beta-Ga2O3 (C2/m), interstitial Li
functional: DD-RSH-CAM
remark: a lower state may be missing; this method missed its lab check
upper limit of the stable charge-state range: 1 e
minimum stable charge state: 0.00 e

ordered Hf0.5Zr0.5O2 (Pc, No. 7), Pt_Hf, spin-polarized, total moment 0 μB at charge state -2 and 1 μB at charge state -3, not the lowest-energy structure but a metastable one at charge state -2
functional: r2SCAN meta-GGA
remark: it has rearranged away from the named sites; one charge is never the lowest (negative U); the host also self-traps holes; such values missed their lab check
0 K emission peak width (FWHM) for capture of a VBM hole by the -3 charge state: 0.49 eV

atomic H adsorbed on Mo(110) precovered with 1.1 PhEt per nm², 1.75 nm² cell, PhEt: ethylbenzene
functional: optB88-vdW//rev-vdW-DF2
remark: the same calculation in rev-vdW-DF2 missed its lab check on clean surfaces; the clean surface's cell may differ in width
adsorption energy penalty vs. the clean surface (positive = weaker binding): 0.01 eV

surface-hydroxylated m-HfO2(-111) (2.3 OH_t and 2.3 OH_br per nm²), C atom (in C3H7Cl2Si; bonded to 2 H and 2 C) of the adsorbed product of the step O-H* + Si(nPr)Cl3 → O-Si(nPr)Cl2* + HCl, surface coverage 0.76 nm⁻²
functional: r2SCAN ΔSCF on r2SCAN+rVV10 geometries
remark: its lab check passed, but had no case like this; the product may have lower forms
C 1s BE (vs. E_vac of the adsorbate-free surface, one-point calibration to experiment): 289.30 eV

reaction Ru(Me-amd)(CO)* → Ru(CO)* + Me-amd* on Ru(10-15), Me-amd: N,N'-dimethylacetamidinate
functional: RPBE//rev-vdW-DF2
activation energy (E_a) relative to the adsorbed reactant state: 0.61 eV

the reaction cyclo[CH(SiI3)CHCHCHCH]* → cyclo[CH(SiI2)CHCHCHCH]* + I* on Si-terminated Mo3Si(110)
functional: harmonic transition-state theory on optB88-vdW//rev-vdW-DF2
remark: the same calculation in rev-vdW-DF2 missed its lab check on barriers
log₁₀ of the forward rate constant k_f (s⁻¹) at 200 °C: 8.6
log₁₀ of the forward rate constant k_f (s⁻¹) at 300 °C: 9.3
log₁₀ of the forward rate constant k_f (s⁻¹) at 400 °C: 9.8
log10 of the reverse reaction rate per site in s⁻¹ at unit coverages and 300 °C: 2.5
log10 of the reactive uptake coefficient per gas-surface collision at T = 300 °C: 0.0

acetic acid adsorbed on Si(111), with one CH3 on each top Si atom, molecularly adsorbed at 0.87 per nm²
functional: r2SCAN+rVV10
net QTAIM charge of the adsorbate: -0.01 e
VL shift upon adsorption: -0.10 eV

the reaction CO2* → CO* + O* on Rh(211) precovered with 15.0 O per nm², 1.07 nm² cell
functional: optB88-vdW//rev-vdW-DF2
remark: not checked against measurements; the surface itself rearranges; an adsorbed state may be short-lived; the search may have missed a lower arrangement of the layer
energy of reaction with all species adsorbed separately: 2.10 eV